- freestanding (101)-oriented tetragonal ZrO₂ (P42/nmc) thin film with a thickness of 5 cation layers, indexed on a 3.6 × 3.6 × 5.2 Å cell, with 4 HF taken up on each face per 45 Å² cell: PBEsol on r2SCAN+rVV10 geometries (remark: not checked against measurements) surface energy (mean of both faces, relative to the crystal and free HF at 0 K) -0.91 J/m², energy relative to the bulk monoclinic (P21/c) phase and free HF at 0 K -179.1 meV per cation, energy of the crystal that it was cut from relative to the bulk monoclinic (P21/c) phase 78.7 meV per cation, energy change from the bare film (per HF taken up, negative if favorable) -1.490 eV
- the aqueous cleavage of the Si-O bond of Si(OSi(OH)3)2(OH)-OSi(OH)3 (a cluster model of SiO2) by HF2⁻, 3 further explicit waters, etchant at 1 mol/L, associative path: LC-ωPBE-D3(BJ)/SMD//B3LYP-D4 (remark: this method missed its lab check) Gibbs energy of the reactant complex relative to the separated reactants (25 °C) -4.9 kJ/mol, Gibbs energy of the first transition state relative to the separated reactants (Si-F forms and H transfer, 25 °C) 47.5 kJ/mol, Gibbs energy of the intermediate relative to the separated reactants (adduct, 25 °C) 31.2 kJ/mol, Gibbs energy of the second transition state relative to the separated reactants (Si-O breaks and H transfer, 25 °C) 40.3 kJ/mol, Gibbs energy of the product complex relative to the separated reactants (25 °C) 8.2 kJ/mol
- amorphous AlF₃, reaction Al(hfac)* + 2 F* → Al vacancy + AlF2(hfac)(g) at a top Al atom (originally bonded to 5 F), 1.39 nm² cell: HSE06-D3(BJ)//r2SCAN+rVV10 (remark: not checked against measurements; one site of one small amorphous model) desorption energy of the etch product 3.31 eV
- polar orthorhombic (Pca21) Hf0.5Zr0.5O2 with Gd on 6.25% of the cation sites, Ga on 6.25% of the cation sites and compensating vacancies on 3.12% of the O sites, stress-free, one quasi-random Hf14Zr14Gd2Ga2O62 cell: DFT-r2SCAN (remark: not checked against measurements) mean optical permittivity 4.74
- α-quartz SiO2 (P3221), Nb on Si's site, in its lowest form at each charge: DFT-r2SCAN (remark: the supercell may bias an open shell's anisotropy; not checked against measurements) slope of the formation energy with tensile biaxial strain in the (001) plane (charge -1, Fermi level at the valence band top) -84 meV/%, slope of the formation energy with tensile strain under uniaxial stress along [100] (charge -1, Fermi level at the valence band top, minimum over orientations) -51 meV/%, slope of the formation energy with tensile strain under uniaxial stress along [100] (charge -1, Fermi level at the valence band top, maximum over orientations) -3 meV/%
- trimethylaluminum (TMA) adsorbed on clean GaSb(110), coverage 0.63 per nm², intact: rev-vdW-DF2//r2SCAN+rVV10 (remark: the same calculation in r2SCAN+rVV10 missed its lab check; counts from the monomer, though the vapour can be largely dimers) adsorption energy (negative if bound) -0.77 eV
- zinc- and silicon-codoped wurtzite GaN, with 12.5% and 12.5% of cation sites occupied, respectively, stress-free, one quasi-random Ga36Zn6Si6N48 cell: DFT (LDA) (remark: not checked against measurements) electromechanical coupling kt² 1.5 %
- substitution of NH₃ for H₂O in aqueous [Pt(NH₃)₃(H₂O)]²⁺ to form [Pt(NH₃)₄]²⁺: r2SCAN-D4/SMD//B3LYP-D4 with no outer waters (remark: the same calculation in ωB97M-V/SMD missed its lab check; the method's mean absolute error on like measurements is 8.8 log units) log10 of the binding constant at 25 °C 12.1
- electron-impact dissociative attachment of SO₂F gas forming SOF and O⁻: CCSD(T)//ωB97X-D3(BJ) (remark: not checked against measurements) thermochemical threshold energy at 0 K 2.22 eV
- amorphous 1:1:2 indium-gallium-zinc oxide, Ga atom (neighbours O at 1.85, 1.88 and 1.90 Å; nearest metal Ga at 3.14 Å; 1.73 Å from the defect) with the most spin in its sphere at an O vacancy (charge +1; the missing O was bonded to 2 Ga and 1 Zn; nearest metals Ga at 1.7 Å, Ga at 2.2 Å, Ga at 3.1 Å, Zn at 3.3 Å and Zn at 3.4 Å): LAK on r2SCAN geometries (remark: a learned potential made the glass; this form is never the stable one in HSE06) net s spin on the atom (in its PAW sphere) 0.075 electrons, net p spin on the atom (in its PAW sphere) 0.070 electrons, net d spin on the atom (in its PAW sphere) 0.008 electrons
- bare Mo(110) slab, Mo atom (in C10H24MoN3; bonded to 3 N, and to 2 Mo of the surface) of reacted Mo(NtBu)2(NMe2)2 (split into C10H24MoN3 (on Mo) and C2H6N (on Mo)), coverage 0.65 per nm²: r2SCAN+rVV10 (remark: other products may be lower) shortest bond length Mo-N 1.97 Å, longest bond length Mo-N 1.99 Å, shortest bond length Mo-Mo (to the surface) 2.51 Å, longest bond length Mo-Mo (to the surface) 2.70 Å, height above the adsorbate-free surface's top heavy atom 2.1 Å
- hydrolysis of the W–O bond in the WO₃ cluster model WO₂(OH)-OWO₂OH by H2O in aqueous solution, 3 further explicit waters, in pure water, hydrolysis: ωB97M-V/C-PCM//B3LYP-D4 (remark: this method missed its lab check; the metal has fewer neighbors than in many solids, so may react far more easily than its film; the metal may hold too few waters; ωB97M-V's barriers on metals are below measured ones; forms with a further bridge, which can be much lower, were left out) Gibbs energy barrier at 25 °C (largest rise from the reactants or any minimum reached first) 55.4 kJ/mol, log10 of the Eyring rate per bond in s⁻¹ (25 °C, in pure water) 3.1
- gaseous SnMe3(CH2Ph)⁻, doublet, anion of: (benzyl)trimethyltin: ωB97X-D3(BJ) (remark: the ion is at best metastable) zero-point energy 6.068 eV
- *CCC(C)O → *CCCC + *O over Ru(10-11): harmonic transition-state theory on optB88-vdW//rev-vdW-DF2 (remark: the same calculation in rev-vdW-DF2 missed its lab check on barriers) log10 of the forward rate constant in s⁻¹ (200 °C) -0.3, log10 of the forward rate constant in s⁻¹ (300 °C) 1.9, log10 of the forward rate constant in s⁻¹ (400 °C) 3.4, log10 of the backward rate constant in s⁻¹ (300 °C, per site at unit coverages) -2.2
- amorphous indium-gallium oxide (1:2 In:Ga), Ga atom (neighbours O at 1.78, 1.95 and 1.97 Å; nearest metal Ga at 2.92 Å; 4.09 Å from the defect) with the most spin in its sphere at an O vacancy (charge +1; the missing O was bonded to 1 In and 2 Ga; nearest metals Ga at 1.7 Å, In at 1.9 Å, Ga at 2.3 Å, In at 2.7 Å and Ga at 3.5 Å): LAK on r2SCAN geometries (remark: a learned potential made the glass; this form is never the stable one in HSE06) net s spin on the atom (in its PAW sphere) 0.146 electrons, net p spin on the atom (in its PAW sphere) 0.110 electrons, net d spin on the atom (in its PAW sphere) 0.001 electrons
- Si(100)-(2×1), with one H on each dimer atom, band of the antisymmetric C-H stretch of CH3 bonded to Al (4 modes per cell) at the reacting site after the step Si-H* + AlMe3 → Si-AlMe2* + CH4, 1.2 nm² cell: r2SCAN+rVV10 (remark: the product may have lower forms) harmonic wavenumber (intensity-weighted mean) 3080 cm-1, anharmonic wavenumber (Morse estimate) 2951 cm-1, harmonic wavenumber with D in place of H 2276 cm-1